At the rVV10 level, W2Re2TeSSe6 (space group #6) (remark: doubtful: the cell and its end members may not have kept one structure) shows an energy of mixing ΔE_mix (reference states: WReSSe3 and WReTeSe3, both in space group Pmn21) of 2.802 meV/atom.